First-principles data

| compound | symmetry | case | method | remark | E_vac − EF [eV] |
|---|---|---|---|---|---|
| NpOI | P4/nmm | sheet, 2 layers | rVV10 | doubtful | 4.0 |
| orthorhombic WSi2C3 | Imm2 | (010) slab, 19.1 Å film | vdW-DF-cx | - | 5.4 |
| Pt4AgZn5 | P4/mmm | (101) surface, 8.4 Å film | r²SCAN | - | 4.4 |
| Ta3Mo | I4/mmm | (100) surface, 9.2 Å film | HSE | - | 4.8 |